Calculated properties

InGaZnO4 (space group P2/m), gallium-on-zinc antisite defect paired with an oxygen-site vacancy, cation-ordered cell, O site with 3 In + 1 Zn neighbours and average bond length 2.12 Å, M = 0 μB at charge +3, M = 1 μB at charge +2
functional: DFT-r2SCAN
remark: one charge is never the lowest (negative U); the pair isn't bound at some charges; from an extrapolated curve; such barriers missed their lab check, and real ones can be far lower
classical capture barrier from the configuration-coordinate curves (electron capture at charge +3): 0.03 eV
Marcus capture barrier (electron capture at charge +3): 0.04 eV
Marcus capture barrier (hole capture at charge +2): 0.13 eV

corundum (Al2O3), oxygen-site phosphorus, M_tot = 0 μ_B at q = +5, M_tot = 1 μ_B at q = +4
functional: DFT-HSE06
remark: it has rearranged away from the named sites; an unsure charge correction; such barriers missed their lab check, and real ones can be far lower
classical capture barrier from the configuration-coordinate curves (hole capture at charge +4): 0.13 eV
Marcus capture barrier (hole capture at charge +4): 0.14 eV

zinc-blende GaAs (space group F-43m), iridium interstitial defect, M_tot = 1 μ_B at q = +2, M_tot = 2 μ_B at q = +1
functional: DD-r2SCAN
remark: the spin is unsure; from an extrapolated curve; such barriers missed their lab check, and real ones can be far lower
classical capture barrier from the configuration-coordinate curves (hole capture at charge +1): 0.02 eV

wurtzite GaN, cobalt interstitial defect, M_tot = 3 μ_B at q = +2, M_tot = 2 μ_B at q = +1
functional: DD-r2SCAN
remark: such barriers missed their lab check, and real ones can be far lower
classical capture barrier from the configuration-coordinate curves (electron capture at charge +2): 1.34 eV
Marcus capture barrier (electron capture at charge +2): 1.19 eV
classical capture barrier from the configuration-coordinate curves (hole capture at charge +1): 0.21 eV
Marcus capture barrier (hole capture at charge +1): 0.20 eV